{"formula": "monoclinic HfO2", "sg": "P21/c", "case": "Hg on Hf's site, charge -1, spin 1/2, about C1 symmetry, nucleus: O with 3 Hf at 2.14 to 2.21 Å and 1 Hg at 2.21 Å, 4.36 Å from the atom with the most spin", "xc": "r2SCAN on HSE06 geometries", "quadrupole coupling eQVzz/h of ¹⁷O [MHz]": -3.36, "net spin on the atom (in its Voronoi cell) [electrons]": 0.106}
{"formula": "SiO2 on Si0.5Ge0.5(001) strained to the silicon lattice", "case": "Si dangling bond (backed by two Si and one Ge, a centre of the Pb family) near the interface, 0.9 Å into the Si0.5Ge0.5 from interface 1, total charge -1, reaction: Si-H + H in a bond of the channel → bare Si + H2", "xc": "r²SCAN", "remark": "one path at one site in one model; the bonds that change differ from those named; the products have a lower arrangement; only H's modes are counted; the same calculation in HSE06 missed its lab check", "zero-point correction to the forward barrier (with hydrogen) [eV]": -0.105, "zero-point correction to the forward barrier (with deuterium) [eV]": -0.074, "zero-point correction to the reverse barrier (with hydrogen) [eV]": -0.055, "zero-point correction to the reverse barrier (with deuterium) [eV]": -0.039, "zero-point correction to the reaction energy (with hydrogen) [eV]": -0.050, "zero-point correction to the reaction energy (with deuterium) [eV]": -0.035}